DFT results

We ran r2SCAN on SrGeOS2 (space group #19) and found that its mean on site force constant (Sr) is 70 N/m, its mean on site force constant (Ge) is 409 N/m, its mean on site force constant (O) is 273 N/m and its mean on site force constant (S) is 126 N/m.
We ran HSE06 + spin-orbit coupling on conduction-band electrons in AlAg2BO4 (space group #82) and found that its Seebeck coefficient at 600 K (doping 1e+18 per cm³) is -469 μV/K, its Seebeck coefficient at 600 K (doping 1e+19 per cm³) is -274 μV/K and its Seebeck coefficient at 600 K (doping 1e+20 per cm³) is -107 μV/K.
We ran r2SCAN on Ag3Mg2PtO6 (space group C2/m) and found that its mean phonon frequency (Ag) is 126 cm-1, its mean phonon frequency (Mg) is 331 cm-1, its mean phonon frequency (Pt) is 198 cm-1 and its mean phonon frequency (O) is 472 cm-1.
When ZnSrB2O5 (space group #5) is calculated with r2SCAN (remark: signs depend on the cell's orientation), the piezoelectric strain coefficient (d34) is 19.2 pC/N and the piezoelectric strain coefficient (d36) is -11.3 pC/N.
When SrTiIrO6 (space group P312) is calculated with r2SCAN and HSE06 (remark: signs depend on the cell's orientation), the piezoelectric stress coefficient (e14) is -0.13 C/m² and the piezoelectric stress coefficient (e22) is 0.55 C/m².
We ran r2SCAN + spin-orbit coupling on conduction-band electrons in SnHgCu2Te2S2 (space group #5) (remark: The undoped crystal's own electrons and holes change the coefficient by 10 μV/K or more up to 10¹⁸ per cm³ at 300 K, up to 10¹⁹ at 600 K and up to 10²⁰ at 900 K, and the second set's often at heavier doping and lower temperature too. Those values hang on the gap, and on giving electrons and holes the same relaxation time. r2SCAN usually makes a gap too narrow. HSE06 gives these bands a gap of 0.51 eV) and found that its highest power factor over relaxation time (with a coefficient of at least 100 microvolt per K, 300 K) is 3.1 ×10¹⁰ W/(m K² s) and its highest power factor over relaxation time (with a coefficient of at least 100 microvolt per K, 600 K) is 12 ×10¹⁰ W/(m K² s).
We ran HSE06 on Y2O3 (space group R-3c) and found that its electronic permittivity is 3.66, its refractive index is 1.91, its birefringence is 0.046, its reflectance below the gap is 0.098 and its electronic polarisability is 8.17 Å³ per formula unit. In experiments on Y2O3 (Ia-3), the electronic permittivity is 3.72 (square of refractive index) and the refractive index is 1.92 (at 589 nm).
When electrons in CsAlBr4 (space group Pnma) is calculated with HSE06 + spin-orbit coupling, the Seebeck coefficient at 600 K (doping 1e+18 per cm³) is -457 μV/K, the Seebeck coefficient at 600 K (doping 1e+19 per cm³) is -263 μV/K and the Seebeck coefficient at 600 K (doping 1e+20 per cm³) is -101 μV/K.
We ran r2SCAN+U on GaCrMoO6 (space group P42nm) and found that its rms displacement along one axis at 0 K (Ga) is 0.037 Å, its rms displacement along one axis at 0 K (Cr) is 0.036 Å, its rms displacement along one axis at 0 K (Mo) is 0.031 Å and its rms displacement along one axis at 0 K (O) is 0.052 Å.
We ran r2SCAN+rVV10 on BiAl2Sb (space group #122) (at 300 K) and found that its lattice thermal conductivity within one 100 nm grain (a) is 6.5 W/(m K), its lattice thermal conductivity within one 100 nm grain (b) is 6.5 W/(m K) and its lattice thermal conductivity within one 100 nm grain (c) is 5.5 W/(m K).
When half-Heusler SnPtHf is calculated with r2SCAN, the largest longitudinal e is 0.00 C/m², the largest longitudinal d is 0.0 pC/N, the largest shear d is 0.0 pC/N, the size of hydrostatic d is 0.0 pC/N, the largest longitudinal g is 0.0 mV m/N and the largest thickness coupling k2 is 0.0 %.
When NbNiAs (space group Pnma) is calculated with r2SCAN + spin-orbit coupling (remark: The undoped crystal's own electrons and holes change the coefficient by 10 μV/K or more up to 10²¹ per cm³ at 300 K, up to 10²¹ at 600 K and up to 10²¹ at 900 K, and the second set's often at heavier doping and lower temperature too. Those values, of which some even have their sign reversed, hang on the overlap, and on giving electrons and holes the same relaxation time. r2SCAN can close a real gap. HSE06 gives these bands no gap), the undoped carriers of each sign (300 K) is 3.1e+20 per cm³, the undoped carriers of each sign (600 K) is 5e+20 per cm³ and the undoped carriers of each sign (900 K) is 8.3e+20 per cm³.